crystal & symmetry & system & method & remark & conduction-band effective mass [m₀] \\
\hline
demicheleite-(Cl) (bismuth sulfide chloride) & Pnma & -3% uniaxial strain along [010] & r2SCAN+rVV10 & - & 0.66 \\
KBiZrTiO6 & Cm & - & DFT-PBEsol & doubtful & 1.83 \\